{"compound": "regular Ge-Ge bond with added NH near the interface of nitrided GeO2 on Ge(001)", "system": "1.1 Å from interface 2 on the Ge side", "method": "TASK", "remark": "one site in one model; one charge is only metastable; a lower structure may be missing; the defect moves or rebonds away from this site; a nearby site is lower; a lower state of another sort isn't counted; the same calculation in HSE06 missed its lab check", "+1/0 trap level above the germanium valence band edge [eV]": -1.34}